{"formula": "α-AlF3(11-20)", "case": "top Al atom (originally bonded to 5 F) carrying 2 NMe2 (the surface has 2 F fewer), 1.39 nm² cell", "xc": "r²SCAN+rVV10", "remark": "a state may be metastable", "net Bader charge on the Al atom [e]": 2.60, "net Bader charge of all ligands [e]": -1.54, "outward movement of the Al atom [angstrom]": 0.04, "minimum bond length of the Al atom to the surface [angstrom]": 1.87, "no. of Al-surface bonds left": 3}